B2CaO4(I) was studied in DFT-PBEsol, where its ΔHf equals -2.76 eV/atom. In experiments on it, the formation enthalpy is -2030.9 kJ/mol (single crystal, 298 K).

Within DFT (LDA), Cu4NdP2 [Pnnm, no. 58] is found to have a G-modulus of 71 GPa and an elastic modulus of 184 GPa.

Cs2O4U [I4/mmm, no. 139] was studied in DFT-r2SCAN, where its ΔHf equals -2.84 eV/atom. In the lab, it shows a formation enthalpy of -461 kcal/mol (298 K).

Within the study of a defect in DD-RSH-CAM (with r2SCAN+rVV10's lattice and size correction), interstitial H in HgP6ON10 [C2/m] is found to have a Hi donor transition level below the CBM, calculated with DD-RSH-CAM of 1.14 eV, a defect acceptor ionization energy EA − EV from DD-RSH-CAM of 3.87 eV, a DD-RSH-CAM energy separation between the deepest defect level and the nearer of the VBM and CBM of 1.14 eV and a DD-RSH-CAM formation energy of H_i⁺ at the VBM referenced to H2 gas of -2.28 eV.

Within DFT-r2SCAN, TiMoTc2 [Fm-3m] is found to have a crystallographic density Dx of 9.50 g/cm³, an energy above the convex hull of competing phases of -50 meV per atom, a cohesive energy of the solid of 6.11 eV/atom and a density of states at the Fermi energy of 0.32 per eV per atom.

AgS [Cmcm] was studied in r2SCAN+rVV10, where its ΔHf equals -0.04 eV/atom.

NbVO5 [Pnma] was studied in r2SCAN+rVV10, where its B0 equals 40 GPa.

AlFe6Sn [P4/mmm, no. 123] was studied in DFT-r2SCAN, where its mean atomic volume equals 13.0 Å^3/atom.